Calculations on gamma-manganese(IV) oxide (space group C2/m) (start: HSE06) with G₀W₀@HSE06 yield a HSE06+G0W0 band gap of 2.35 eV, a minimum direct quasiparticle gap within a single spin channel (G_0W_0, HSE06 starting point) of 2.61 eV, a spin splitting of the conduction band edge (HSE06+G0W0) of 0.23 eV and an exchange splitting of the valence band maximum from G0W0 on top of HSE06 of 0.41 eV. When MnO2 (β) is measured, the band gap is 0.26 eV (thermal gap from intrinsic conduction, intrinsic conductivity vs temperature).